Simulation summary

H interstitial near the Si₃N₄/GaN(1-100) interface, d = 3.4 Å from interface 2 into a-Si₃N₄, bonding: 1 N (q = +1), 1 Si (q = -1); DFT-HSE06 (remark: one site in one model; shallow levels aren't counted); charge state stable throughout the band gap of GaN: 1 e
•N≡Ga3 dangling bond with the N replaced by S, near the interface of SiO₂ on polar-face GaN, 1.1 Å from the SiO₂/N-face GaN(000-1) interface (interface 2), on the GaN side; TASK (remark: one site in one model; shallow levels aren't counted); charge state stable throughout the band gap of GaN: 0.00 e